First-principles data

Crystal	Symmetry	System	Functional	Remark	Result
W2N	I41/amd	free-standing 0.8 nm diameter [100] nanowire, 18 atoms per repeat, as W12N6	PBEsol on rescaled r2SCAN geometries	this method missed its lab check on elements' work functions; partly reconstructed from the ideal cut	work function Φ 4.21 eV
clean TiN(100) surface	-	ordered monolayer of the phosphonic acid C11H26NO3P (R-PO(OH)2 → RPO3H* + ½ H2, R = 11-aminoundecyl)	BEEF-vdW on rev-vdW-DF2 geometries	this kind of calculation missed its lab check	grafting density giving the lowest per-molecule energy (of 3.2, 3.74 and 4.48) 4.48 molecules/nm²
Sc(N(CH3)2)3·CH3OH reactant complex preceding gas-phase protolysis to Sc(N(CH3)2)2(CH3O) + HN(CH3)2	-	spin singlet	ωB97X-D3(BJ)	-	Sc-N bond length (bond that breaks during the reaction) 2.02 Å; Mayer bond order (MBO) of the Sc–N bond cleaved during the reaction 0.83; H-O bond length (bond that breaks during the reaction) 0.97 Å; Mayer bond order (MBO) of the H–O bond cleaved during the reaction 0.92; Sc–O distance (bond formed in the reaction) 2.24 Å; Mayer bond order for the scandium–oxygen bond established in the course of the reaction 0.32
wurtzite GaN	P63mc	Mn on Ga's site next to O on N's site, charge 0, spin 5/2, about Cs symmetry, nucleus: O with 3 Ga at 1.97 to 1.98 Å and 1 Mn at 2.16 Å, part of the defect, 2.16 Å from the atom with the most spin	r2SCAN on HSE06 geometries	-	quadrupolar coupling constant χ of oxygen-17 2.87 MHz; site spin magnetisation (Voronoi-cell integration) 0.075 electrons
clean InP(110)	-	C atom (in C2H6N; bonded to 3 H and N; one of 2 alike) of the adsorbed product of the step Ti(NMe2)4 → Ti(NMe2)3* + NMe2*, areal coverage of 0.68 per square nanometer	r2SCAN on r2SCAN+rVV10 geometries	the product may have lower forms	Bader charge on C in the ground state 0.43 e; net Bader charge of the core-ionized carbon atom, core-hole charge included -0.75 e; core-hole-induced increase in the adsorbate's Bader electron count (overestimates CT) 0.20
the gas-phase dissociative electron attachment e⁻ + P(NH2)(OtBu)2 → P(NH2)(OtBu)⁻ + OtBu	-	-	PBE0-D3(BJ)//ωB97X-D3(BJ)	not checked against measurements	minimum energy thermochemically required for the reaction at 0 K 3.24 eV
amorphous indium-gallium oxide (2:1 In:Ga)	-	In atom (bonded to 5 O; to 6 O without the defect; 2.36 Å from the defect) at interstitial H (charge -1; as a hydroxyl; nearest metals In at 2.4 Å, Ga at 2.4 Å, In at 2.6 Å, In at 2.6 Å and In at 3.1 Å)	LAK on r2SCAN geometries	such values missed their lab check, which had only other elements; a learned potential made the glass; metals trap two of the electrons, and in HSE06 such forms are almost never as stable as charge +1; includes a lasting rearrangement of the glass; the sign means little, as η is near 1	¹¹⁵In quadrupolar coupling constant C_Q 150 MHz
4H-silicon carbide	P6_3mc	(Si_C + V_C) complex, 4H polytype, charge -1, C1 symmetry, local vibrational mode: the highest of 2, mainly a stretch of Si-Si, in a phonon gap	HSE06 at r2SCAN's lattice	its lab check passed, but had no case like this	ν_harm 660 cm^-1